DFT results

GGA-PBEsol predicts that Al on Ca's site paired with one Ca vacancy in Al2Ca (Fd-3m) (remark: not checked against measurements) has an E_b (Ca vacancy and Al on Ca's site, positive means attraction) of 0.01 eV.
r2SCAN+rVV10 gives the reaction O-H* + Ru(EtCp)(NC4H4) → O-Ru(EtCp)* + pyrrole (Ru(EtCp)(NC4H4) = (ethylcyclopentadienyl)(pyrrolyl)ruthenium) on a-SiO2 with an OH site density of 4.1 sites/nm² (in-plane cell area 1.45 nm²) (remark: not checked against measurements; one patch of a glass that a learned potential made; the slab has a lower form) a ΔE, separated reactants → adsorbed products of -0.73 eV, a reaction energy including product desorption, relative to the separated reactants of 0.75 eV, a ΔE_rxn (separated reactants → separated products, surface annealed) of 0.55 eV and a gaseous product desorption energy of 1.48 eV.
transition-state theory on optB88-vdW//r2SCAN+rVV10 (no better than guessing on published processes) predicts that the initial uptake of dichlorobis(cyclopentadienyl)hafnium after the inhibitor aniline (100 Pa; a layer with a one-molecule gap in each cell wherever it stays) on clean W(110) vs. a-Si3N4, σ(NH2) = 4.3 nm⁻², σ(NH) = 4.3 nm⁻² (precursor pressure of 10 Pa) (remark: r2SCAN+rVV10 missed its lab check on sticking probabilities; first steps on ideal surfaces, not a film's selectivity; one patch of a glass that a learned potential made; the reference surface relaxed to a lower form; the slab has a lower form; this approach missed its lab check on selectivity; uptake on W(110) may be too high) has a log10 of the uptake rate ratio of W(110) to Si3N4 at 150 °C of 6.0.
r2SCAN+rVV10 predicts that substitutional Ga on the Al site at the 180° domain wall lying in the (10-10) plane of wurtzite AlN (zigzag-type IDB*, defect charge state 0, defect coverage of one per 185 Å² of wall) has a shortest bond length of Ga at its most favorable position at the domain wall of 1.93 Å, an AIM charge of Ga (Bader partitioning) at its optimal site at the domain wall of 1.66 e, a shortest bond distance around Ga in the more stable domain of 1.94 Å and a net Bader charge of Ga in the lower-energy domain of 1.66 e.
rev-vdW-DF2//r2SCAN+rVV10 predicts that the reaction HfCp(NMe2)3 → C11H22HfN3* + H* (by C-H scission; HfCp(NMe2)3 = (cyclopentadienyl)tris(dimethylamido)hafnium) at a full inhibitor layer of benzaldehyde (bound by benzaldehyde → C7H5O* + ½ H2; 2.5 per nm²) on bare Ru(0001) slab (in-plane cell area 1.57 nm²) (remark: not checked against measurements) has a transition-state energy relative to the separated reactants of 0.42 eV, an activation barrier from the adsorbed state of 1.28 eV and an E_TS(inhibited) − E_TS(uninhibited), each at its best site of 2.76 eV.
r²SCAN predicts that a Ga atom (with a share of the trapped electrons; neighbours O at 1.93, 1.94, 2.07 and 2.31 Å; nearest metal Ga at 2.49 Å; 4.91 Å from the defect) at an O vacancy holding one H (charge -1; as H on metal; the missing O was bonded to 2 Ga and 1 Zn; nearest metals Ga at 1.9 Å, Zn at 2.1 Å, Ga at 2.7 Å, Ga at 3.1 Å and Zn at 3.4 Å) in amorphous InGaZnO4 (remark: not checked against measurements; a learned potential made the glass; it may ionize in a larger cell; metals trap two of the electrons, and in HSE06 such forms are almost never as stable as charge +1; without the cell's charged background, about 0.2 eV higher per unit of positive charge; with the core hole its sign may differ) has an initial-state Ga 1s core-level binding energy shift relative to the Ga average in the defect-free film of -0.04 eV and a ΔE_B(Ga 1s, initial state) with respect to the same site in the defect-free cell of -0.37 eV.
r2SCAN+rVV10 predicts that SiH(NMe2)3 adsorbed on bare Ti(0001) (coverage 0.84 per nm², intact) (remark: the slab's magnetism is unchecked; the slab's magnetism is probably much exaggerated; at best metastable, as a reacted form is lower in r2SCAN+rVV10) has a shortest N-Ti bond length between adsorbate and surface of 2.36 Å, a largest adsorption-induced change in Si-N bond length of 0.081 Å and a largest adsorption-induced change in C-N bond length of 0.045 Å.
HSE06 on r2SCAN geometries gives Mn substituting for Ga at a mixed (a+c) threading dislocation in GaN (No. 186) (1/3⟨11-23⟩ dislocation on (1-100), line parallel to [0001], energetically preferred core among those found, defect–defect distance along the line 10.4 Å) (remark: the same calculation in r2SCAN missed its lab check in Si; may not be converged with the cell's size; the clean core glided as it trapped holes) a defect–dislocation interaction energy, attraction counted as positive, Fermi energy 1 eV above the valence band edge of 1.91 eV and a defect–dislocation interaction energy, attraction counted as positive, Fermi energy 2.79 eV above the valence band edge of 1.27 eV.
PBEsol on r2SCAN+rVV10 geometries predicts that perovskite SrTiO3 with 1 Hf for Ti in 8 formula units (stress-free, space group R3, pseudocubic axes a ≤ b ≤ c) (remark: not checked against measurements) has an average strontium Born charge along a of 2.54 e, a mean Sr BEC along b of 2.54 e, a Born effective charge along c averaged over all Sr ions of 2.54 e, an average titanium Born charge along a of 6.69 e, a mean Ti BEC along b of 6.69 e and a Born effective charge along c averaged over all Ti ions of 6.69 e.
r²SCAN predicts that an In atom (bonded to 6 O; 3.24 Å from the defect) at interstitial H (charge +1; as a hydroxyl; nearest metals Ga at 2.5 Å, Ga at 2.5 Å, In at 2.6 Å, Ga at 2.7 Å and In at 3.1 Å) in amorphous In-Ga-Zn-O (In:Ga:Zn = 2:2:1) (remark: such values missed their lab check, which had only other elements; a learned potential made the glass) has a QCC C_Q for In-115 of -234 MHz and a quadrupole asymmetry parameter η of 0.51.
r2SCAN-D4//ωB97X-D3(BJ) predicts that the gas-phase dissociation Rh(N2) → Rh + N2 (remark: not checked against measurements; a ground state's spin is unsure; an atom's spin-orbit lowering may be too small) has a BDE(0 K) of 1.03 eV.
HSE06 on r2SCAN geometries gives an O atom (bonded to 4 Zn; to 5 Zn without the defect; 2.55 Å from the defect) at an O vacancy (charge +2; the missing O was bonded to 4 Zn; nearest metals Zn at 2.1 Å, Zn at 2.5 Å, Zn at 2.6 Å, Zn at 2.7 Å and Zn at 3.7 Å) in amorphous In-Zn oxide (In:Zn = 1:5) (remark: such values missed their lab check; a learned potential made the glass; includes a lasting rearrangement of the glass) a ¹⁷O quadrupolar coupling constant C_Q of 4.11 MHz.